vdW-DF-C09 predicts that Hf5ZrC2P2 [Amm2] has an electronic DOS in a window of about ±0.2 eV centered on the Fermi energy of 0.349 states/eV per atom. SG4 gives Mo4Zr [I4/m] a theoretical VBM–CBM gap of 0.00 eV. WC gives Ag2P2Se7 [C2/m] an electronic DOS in a window of about ±0.4 eV centered on the Fermi energy of 0.797 states/eV per atom. DFT (r2SCAN) predicts that Pb4CdS2Te3 [Cm] (4 GPa) has a m_e* of 0.17 m_0. Experiment gives BaWO4 (I41/a) a formation enthalpy of -407 kcal/mol (298 K). hybrid DFT (HSE06) predicts that barium tungstate (BaWO4) [I41/amd] has a formation energy per atom of -2.68 eV per atom. PBEsol+DMFT gives CuCoSnSe4 [Imma] a maximum PM-phase persistent d-shell moment of 0.120 μB and a largest equal-time local magnetic moment of any d shell of 1.337 μB. rev-vdW-DF2 predicts that Hf2SnSSe5 [P3m1] (-2% biaxial strain in the (0001) plane) has a mean atomic volume of 24.2 Å^3/atom. DFT (r2SCAN) predicts that Ir4Bi4TeS3 [R3] has a formation energy per atom of -0.29 eV per atom. Experimentally, MoTe2 (2H, P63/mmc) has a band gap of 1.0 eV. SCAN predicts that molybdenum ditelluride (MoTe2) [C2/m] has a theoretical VBM–CBM gap of 0.00 eV. PET-MAD-S 1.6 (machine-learned potential) predicts that K3RhClF5 [Cm] has a formation energy per atom of -2.46 eV per atom. DD-RSH-CAM predicts that calcium peroxide (CaO2) [I4/mmm] has a theoretical VBM–CBM gap of 7.28 eV. rev-vdW-DF2 gives W2Mo2SeTe7 [P3m1] (uniaxial strain ∥ [1-100]: -1%) (remark: doubtful) a m_e* of 0.84 m_0.